DFT results

PBE+U gives triclinic Na3Cr4Co5O16 (P1, no. 1) a total magnetic moment per atom of 0.50 Bohr magnetons per atom.